First-principles data

formula  system  theory  remark  result
clean Ru(0001)  reaction Ru(tmm)(CO)3 → Ru(tmm)(CO)2* + CO* (Ru(tmm)(CO)3 = tricarbonyl(trimethylenemethane)ruthenium) at a full inhibitor layer of methanethiol (bound by MeSH → CH3S* + ½ H2; 6.3 per nm²), less one molecule per cell,, 1.57 nm² supercell, gas pressure 10 Pa  transition-state theory on r2SCAN+rVV10  not checked against measurements; from a constrained structure, not a true saddle; the inhibitors move aside, over an unknown barrier; the top may be a constrained point on the way into the layer; with estimated vibrations  log10 of the prefactor of the reaction from the adsorbed state in s⁻¹ (250 °C) 12.1; log10 of the rate constant of the reaction from the adsorbed state in s⁻¹ (250 °C) 0.9
bare Cu(111)  reaction Ru(tmm)(CO)3 → Ru(tmm)(CO)2* + CO* (Ru(tmm)(CO)3 = tricarbonyl(trimethylenemethane)ruthenium) at a full inhibitor layer of 1-octanethiol (bound by OctSH → C8H17S* + ½ H2; 6.1 per nm²), less one molecule per cell,, 1.48 nm² cell, gas at 10 Pa  transition-state theory on r2SCAN+rVV10  not checked against measurements; a higher saddle may lie on the way; an unconfirmed saddle; the inhibitors move aside, over an unknown barrier; with estimated vibrations  log10 of the prefactor of the reaction from the adsorbed state in s⁻¹ (250 °C) 13.0; log10 of the rate constant of the reaction from the adsorbed state in s⁻¹ (250 °C) -15.2
methyl-terminated amorphous SiO2 with residual OH (2.8 Si-CH3 and 1.4 OH per nm²), a model of SiOCH  reaction O-H* + MoO2Cl2 → O-MoO2Cl* + HCl at a full inhibitor layer of butylphosphonic acid (bound by BuPO3H2 + OH* → PC4H10O3* + H2O; 0.7 per nm²), 1.45 nm² supercell, gas pressure 10 Pa  transition-state theory on r2SCAN+rVV10  not checked against measurements; an unconfirmed saddle; one patch of a glass that a learned potential made; the slab may have a lower form; with estimated vibrations  log10 of the prefactor of the reaction from the adsorbed state in s⁻¹ (400 °C) 13.2; log10 of the rate constant of the reaction from the adsorbed state in s⁻¹ (400 °C) 1.6
amorphous HfO2 with 6.7 OH per nm²  reaction O-H* + Ru(chd)(CO)3 → O-Ru(CO)3(chd·H)* (Ru(chd)(CO)3 = tricarbonyl(1,3-cyclohexadiene)ruthenium), 1.19 nm² cell, gas at 10 Pa  transition-state theory on r2SCAN+rVV10  this method missed its lab check on sticking probabilities; a lower path may exist; one patch of a glass that a learned potential made; with estimated vibrations  log10 of the prefactor of the reaction from the adsorbed state in s⁻¹ (250 °C) 12.8; log10 of the rate constant of the reaction from the adsorbed state in s⁻¹ (250 °C) -8.8
TiN(100) (clean surface)  reaction [CH3O]* + Ru(EtCp)2 → EtCp* + [CH3O]Ru(EtCp) (Ru(EtCp)2 = bis(ethylcyclopentadienyl)ruthenium) at a full inhibitor layer of trimethoxy(propyl)silane (bound by Si(nPr)(OMe)3 → SiC5H13O2* + CH3O*; 1.7 per nm²), less one molecule per cell,, 1.78 nm² supercell, gas pressure 10 Pa  transition-state theory on r2SCAN+rVV10  not checked against measurements; an unconfirmed saddle; its electronic state is in doubt; with estimated vibrations  log10 of the prefactor of the reaction from the adsorbed state in s⁻¹ (250 °C) 13.5; log10 of the rate constant of the reaction from the adsorbed state in s⁻¹ (250 °C) -9.3
clean W(110)  reaction [C5H14NSi]* + Si2Cl6 → Cl* + [C5H14NSi]Si(SiCl3)Cl2* at a full inhibitor layer of (dimethylamino)trimethylsilane (bound by SiMe3(NMe2) → SiC5H14N* + ½ H2; 2.0 per nm²), 1.48 nm² supercell, gas pressure 10 Pa  transition-state theory on r2SCAN+rVV10  not checked against measurements; an unconfirmed saddle; with estimated vibrations  log10 of the prefactor of the reaction from the adsorbed state in s⁻¹ (400 °C) 11.8; log10 of the rate constant of the reaction from the adsorbed state in s⁻¹ (400 °C) 3.9
amorphous TiO2 with 4.1 OH per nm²  reaction O-H* + Ti(NMe2)4 → O-Ti(NMe2)3* + HNMe2 (Ti(NMe2)4 = tetrakis(dimethylamido)titanium) at a full inhibitor layer of butanethiol (bound by BuSH + OH* → C4H9S* + H2O; 2.7 per nm²), 1.46 nm² cell, gas at 10 Pa  transition-state theory on r2SCAN+rVV10  not checked against measurements; a lower path may exist; a surface atom is drawn up, over an unknown barrier; from a constrained structure, not a true saddle; one patch of a glass that a learned potential made; the top may be a constrained point on the way into the layer; with estimated vibrations  log10 of the prefactor of the reaction from the adsorbed state in s⁻¹ (250 °C) 13.1; log10 of the rate constant of the reaction from the adsorbed state in s⁻¹ (250 °C) 2.4
amorphous Al2O3 with 7.2×10¹⁴ OH/cm²  reaction O-H* + MoCl5 → O-MoCl4* + HCl at a full inhibitor layer of pivalic acid (bound by tBuCOOH + OH* → C5H9O2* + H2O; 3.6 per nm²), less one molecule per cell,, 1.11 nm² supercell, gas pressure 10 Pa  transition-state theory on r2SCAN+rVV10  not checked against measurements; from a constrained structure, not a true saddle; one patch of a glass that a learned potential made; the slab has a lower form; the true top may be higher; with estimated vibrations  log10 of the prefactor of the reaction from the adsorbed state in s⁻¹ (400 °C) 10.3; log10 of the rate constant of the reaction from the adsorbed state in s⁻¹ (400 °C) 2.8
a-Si3N4 with 4.3 NH2/nm² and 4.3 NH/nm²  reaction N-H* + Hf(NMe2)4 → N-Hf(NMe2)3* + HNMe2 (Hf(NMe2)4 = tetrakis(dimethylamido)hafnium) at a full inhibitor layer of acetylacetone (enol) (bound by Hacac + NH2* → C5H7O2* + NH3; 3.4 per nm²), 1.16 nm² supercell, gas pressure 10 Pa  transition-state theory on r2SCAN+rVV10  not checked against measurements; from a constrained structure, not a true saddle; its edge-sharing tetrahedra may be unusually reactive; one patch of a glass that a learned potential made; the slab has a lower form; with estimated vibrations  log10 of the prefactor of the reaction from the adsorbed state in s⁻¹ (250 °C) 13.1; log10 of the rate constant of the reaction from the adsorbed state in s⁻¹ (250 °C) -43.3
Si(100)-(2×1), with one NH2 and one H on each dimer, and every NH2 on the same side of the row  reaction Si-H* + SiMe3(NMe2) → Si-SiMe3* + HNMe2 (SiMe3(NMe2) = (dimethylamino)trimethylsilane), 1.18 nm² cell, gas at 10 Pa  transition-state theory on r2SCAN+rVV10  this method missed its lab check on sticking probabilities; a higher saddle may lie on the way; the saddle covers only part of the step; with estimated vibrations  log10 of the prefactor of the reaction from the adsorbed state in s⁻¹ (250 °C) 9.8; log10 of the rate constant of the reaction from the adsorbed state in s⁻¹ (250 °C) -4.5
bare Mo(110)  reaction Mo(PhEt)2 → Mo(PhEt)* + PhEt* (Mo(PhEt)2 = bis(ethylbenzene)molybdenum) at a full inhibitor layer of 3-hexyne (bound by hexyne → C6H9* + ½ H2; 3.3 per nm²), 1.54 nm² cell, gas at 10 Pa  transition-state theory on r2SCAN+rVV10  not checked against measurements; a surface atom is drawn up, over an unknown barrier; from a constrained structure, not a true saddle; its electronic state is in doubt; the inhibitors move aside, over an unknown barrier; with estimated vibrations  log10 of the prefactor of the reaction from the adsorbed state in s⁻¹ (250 °C) 13.7; log10 of the rate constant of the reaction from the adsorbed state in s⁻¹ (250 °C) -68.9
amorphous Ta2O5 with 4.7×10¹⁴ OH/cm²  reaction O-[C5H13O2Si]* + HfCl4 → O-HfCl3* + [C5H13O2Si]Cl at a full inhibitor layer of trimethoxy(propyl)silane (bound by Si(nPr)(OMe)3 + H* → SiC5H13O2* + CH4O; 1.6 per nm²), 1.27 nm² supercell, gas pressure 10 Pa  transition-state theory on r2SCAN+rVV10  not checked against measurements; one patch of a glass that a learned potential made; the slab has a lower form; with estimated vibrations  log10 of the prefactor of the reaction from the adsorbed state in s⁻¹ (250 °C) 13.1; log10 of the rate constant of the reaction from the adsorbed state in s⁻¹ (250 °C) -4.8